Computed values

compound; space group; system; functional; remark; H adsorption energy (HSE06) [eV]
MgCd2O3; C2/m, No. 12; (131)-oriented surface; the study of adsorption in HSE06 (starting from r2SCAN's structures); at this coverage; -0.21